Calculated properties

CdBeSe$_{2}$ [Pna2$_{1}$, #33], (010) surface, slab thickness = 11.9 Å | HSE12s | IP 6.54 eV
VNbSnS$_{6}$ [P3m1, #156], P replacing S (site 5 of 6), 4.17% P-doped | PBEsol+DMFT (remark: doubtful: the cells may differ in a second way, such as a distortion that only some of them made, so their differences needn't come from the stated change) | largest persistent d-electron local moment in the paramagnet 1.097 μB | max. d-shell μ$_{inst}$ 1.996 μB
Au2AgZn [P4/mmm] | DFT-PBEsol | DOS within ~0.2 eV of E$_{F}$ 0.269 states/eV per atom | mean magnitude of the group velocity on the Fermi surface 10.60 10⁵ m/s | G$_{VRH}$ 24.62 GPa | Young's modulus (Voigt–Reuss–Hill average) 69.87 GPa | single-crystal elastic constant C11 157.5 GPa | single-crystal elastic constant C12 130.5 GPa
α-germanium monosulfide, Sb replacing Ge, 1 in every 16 substituted | optB86b-vdW (remark: doubtful: it includes the strain energy of another functional's geometry) | substitution energy 0.80 eV
Sn$_{2}$Mg$_{2}$GeO$_{8}$ [C2/m, #12], Sb replacing Sn, 1 in every 4 substituted | MACE-MPA-0 (machine-learned potential) | substitution energy 0.90 eV
Ta$_{2}$Zr$_{3}$C$_{5}$ [C2/m, #12], (100) surface, slab thickness = 14.0 Å | DFT (r2SCAN) | average nearest-neighbor distance 2.182 Å | distance between the top and bottom atomic planes of the slab 12.86 Å | shortest interatomic distance d$_{min}$ 2.030 Å
GaMoO$_{4}$ [I4$_{1}$/a, #88] | DFT (r2SCAN) | density ρ 6.540 g/cm³ | average nearest-neighbor distance 1.896 Å | cell length a 4.858 Å | c-axis lattice parameter 9.883 Å | mean separation ⟨d⟩ between gallium and its 8 closest neighbors 2.240 Å
rubidium copper trichloride [C2/c, #15], neutral interstitial Li, 40-atom supercell | r2SCAN+D3(BJ) | calculated width of the largest electronic gap close to E$_{F}$ 3.275 eV | calculated occupied-unoccupied gap 0.000 eV
TiGe, thin (001)-oriented layer, t ≈ 9 Å, outermost Ti atoms replaced with Zr | WC | DOS within ~0.2 eV of E$_{F}$ 0.379 states/eV per atom
CoPt3 [Pm-3m], Ni substituting for Pt, 1 in 24 | DFT (r2SCAN) | DOS within ~0.4 eV of E$_{F}$ 0.780 states/eV per atom | spin polarization near E$_{F}$ -23.51 % | maximum local spin moment 2.262 μB
HgSnS$_{2}$ [P-1, #2], (100) surface, slab thickness = 11.2 Å | DFT-PBEsol | DOS within ~0.2 eV of E$_{F}$ 0.343 states/eV per atom
SnSr$_{2}$P$_{2}$ [Cmc2$_{1}$, #36] | DFT (r2SCAN) | calculated bandgap energy 0.77 eV